Calculated properties

| Compound | Space group | Case | Theory | Energy of substitution [eV] |
|---|---|---|---|---|
| In3Ga2P5 | Cm | Cd substituting for In (site 1 of 3), 1 in 9 | r2SCAN | 1.18 |